{"formula": "VTaGe2", "sg": "R-3m, no. 166", "xc": "MACE-MPA-0 (machine-learned potential)", "lowest optical phonon at the zone centre (negative if imaginary) [cm⁻¹]": 115.1}
{"formula": "VSn2", "sg": "P6222, no. 180", "xc": "revTPSS", "density of states within about 0.2 eV of the Fermi level [states/eV per atom]": 0.543, "spin polarisation near the Fermi level [%]": 8.59, "largest spin moment on one atom [μB]": 0.878}
{"formula": "BaMnF4", "sg": "Cmc21", "case": "on the lattice of BaCuF4", "xc": "DFT (PBE)", "mean distance to the nearest neighbour [Å]": 2.157, "mean distance from the Mn site to its 6 nearest neighbours [Å]": 2.107}
{"formula": "WTaSe2Te2", "sg": "P3m1, no. 156", "xc": "rev-vdW-DF2", "lattice constant a [Å]": 3.490, "lattice constant c [Å]": 13.47, "density [g/cm³]": 9.093, "mean distance to the nearest neighbour [Å]": 2.644, "shortest distance from Se to its first shell of neighbours [Å]": 2.575, "longest distance from Se to its first shell of neighbours [Å]": 2.593}
{"formula": "HfMo3N4", "sg": "P-3m1, no. 164", "xc": "r2SCAN meta-GGA", "lattice constant a [Å]": 2.899, "lattice constant c [Å]": 11.44, "density [g/cm³]": 10.42, "mean distance to the nearest neighbour [Å]": 2.193, "shortest distance from N to its first shell of neighbours [Å]": 2.178, "longest distance from N to its first shell of neighbours [Å]": 2.250}
{"formula": "bismuth nickelate", "sg": "P4mm, no. 99", "case": "at 6 GPa", "xc": "DFT-LDA", "volume [Å³ per atom]": 11}
{"formula": "TlCuO", "sg": "Cmme, no. 67", "xc": "DFT (PBE)", "remark": "without LO-TO splitting", "highest zone-center phonon frequency [cm⁻¹]": 680}
{"formula": "GeSiO4", "sg": "Cmmm, no. 65", "xc": "GW (G₀W₀@PBE)", "theoretical band gap [eV]": 5.2}